First-principles data

Cu(hfac)(cod) adsorbed on Al-terminated θ-CuAl2(001) precovered with 21.9 Cu per nm², 1.83 nm² cell, cod: 1,5-cyclooctadiene, hfac: hexafluoroacetylacetonate by r2SCAN+rVV10//rev-vdW-DF2 (remark: the same calculation in rev-vdW-DF2 missed its lab check on clean surfaces; the surface itself rearranges; the layer rearranges into a lower form than its reference; an adsorbed state may be short-lived; it may split as it lands; the layer is metastable) -> ΔE_ads (negative for stable adsorption) -2.74 eV
Cl2 on the rutile SnO2 (110) surface, bare, coverage 0.78 per nm², intact by RPBE-D3//r2SCAN+rVV10 (remark: not checked against measurements; depends on the slab's thickness; at best metastable, as a reacted form is lower in r2SCAN+rVV10) -> binding energy to the surface (negative if bound) -0.62 eV
atomic F on tetragonal-phase WSi2(112), Si termination, precovered by 12.1 F per nm², 1.24 nm² cell by r2SCAN+rVV10//rev-vdW-DF2 (remark: the same calculation in rev-vdW-DF2 missed its lab check on clean surfaces; the surface itself rearranges; the layer has a lower arrangement that the search missed; the search may have missed a lower arrangement of the layer; may include a further rebuilding of the surface) -> ΔE_ads (negative for stable adsorption) -4.61 eV, adsorption energy difference from the bare surface (positive if weaker) 1.00 eV
SiH3N(CH3)2 adsorbate on RuSi(110) in the CsCl structure, terminated by both Ru and Si, carrying 14.4 preadsorbed Si per nm², 0.97 nm² cell by RPBE//rev-vdW-DF2 (remark: the same calculation in rev-vdW-DF2 missed its lab check on clean surfaces) -> ΔE_ads (negative for stable adsorption) 0.29 eV